compound; symmetry; method; remark; result
ScAl3GeO8; Cm; r2SCAN; -; "hole conductivity effective mass (directional harmonic mean) 5.959 m₀; maximum zone-centre phonon frequency ω_max of the modelled cell 893.7 cm-1"
Ba2AgAs; R3m, #160; r2SCAN; doubtful; hole conductivity effective mass (directional harmonic mean) 1.078 m₀
Ca2IrH5; I4mm, #107; SOGGA; -; "hole conductivity effective mass (directional harmonic mean) 0.976 m₀; G_VRH 39.62 GPa; Young's modulus E in the Hill approximation 96.06 GPa; elastic constant C11 101.2 GPa; elastic constant C12 36.39 GPa"
Ge2SeTe; R3m; LDA (VWN); doubtful: the gap is so narrow that the bands may be inverted; hole conductivity effective mass (directional harmonic mean) 0.288 m₀
MgGeN2; R-3m, #166; r2SCAN; -; hole conductivity effective mass (directional harmonic mean) 0.684 m₀
AgBiSBr2; Cmcm, #63; TM; -; hole conductivity effective mass (directional harmonic mean) 0.789 m₀
LuIrF6; R-3, #148; TM; doubtful; hole conductivity effective mass (directional harmonic mean) 4.439 m₀
Cd2ZnS2Te; I-4m2, #119; r2SCAN+rVV10; -; hole conductivity effective mass (directional harmonic mean) 0.537 m₀
Na2AlH5; P4/mmm, #123; r2SCAN; -; hole conductivity effective mass (directional harmonic mean) 0.927 m₀
YCd2SbO6; R3, #146; PBEsol; -; "hole conductivity effective mass (directional harmonic mean) 2.816 m₀; G_VRH 65.14 GPa; Young's modulus E in the Hill approximation 171.4 GPa; elastic constant C11 270.9 GPa; elastic constant C12 135.6 GPa"
half-Heusler ZrRuTe; -; r2SCAN; -; hole conductivity effective mass (directional harmonic mean) 0.702 m₀
ZnCdSi2P3As; P1, #1; r2SCAN+D4; -; hole conductivity effective mass (directional harmonic mean) 0.296 m₀